At the PET-OMAD-S (machine-learned potential) level, Mg3 Mo1 N3 (space group Cmcm) shows a Hill-averaged shear modulus G$_H$ of 70.85 GPa, an E$_{Hill}$ of 178.2 GPa, a ν (Hill average) of 0.258, a polycrystalline longitudinal sound velocity of 7.177 km/s, a transverse wave speed c$_T$ in a polycrystalline solid of 4.100 km/s and a Debye temperature from elastic wave velocities of 594.6 K.
At the r²SCAN level, Cr2 Ga1 Na1 O8 (space group C2/m) shows an average electron effective mass of 2.42 m₀.
At the PBEsol level, Zr5S4 (space group I4/m) (at 10 GPa) shows a computed electronic band gap of 0.00 eV.
At the GFN1-xTB (tight binding) level, TiO$_2$(B) (-0.5% axial strain in the [100] direction) shows a computed electronic band gap of 2.09 eV. In experiments on TiO2 (TiO2 (B), C2/m), the band gap is 3.0 eV (n-type).
According to PBEsol, Bi1 O2 (space group C2/c) has a direction-averaged hole mass m$_h$ (harmonic mean) of 1.817 m₀.
At the LDA level, Zr4Ir4Si3Ge (space group Pm) shows an average DOS within approximately ±0.4 eV of the Fermi level of 0.544 states/eV per atom.
At the HSE06 level, AgTlMnTe2 (space group F222) (at 1.5 GPa) shows a d$_{max}$ from Te to its first coordination shell of 2.810 angstrom and a volume change of -4.921 %.
According to OFR2, Co7 Zr1 (space group Fm-3m) has a ΔE$_f$ of 0.04 eV atom⁻¹.
At the r²SCAN+rVV10 level, Mo3GeSi5 (space group I4mm) shows an average DOS within approximately ±0.2 eV of the Fermi level of 0.073 states/eV per atom.
At the LDA level, Co2 Ir1 Ni2 (space group C2/m) shows a magnetic moment of 0.92 Bohr magnetons per atom.
According to LDA, C$_9$H$_3$Cl$_2$NO$_2$S (space group C2/c) has an average electron effective mass of 5.45 m₀.
At the SevenNet-l3i5 (machine-learned potential) level, FeIr2Rh (space group I-4m2) (remark: without LO-TO splitting) shows an ω$_{max}$(Γ) of 179 cm^-1.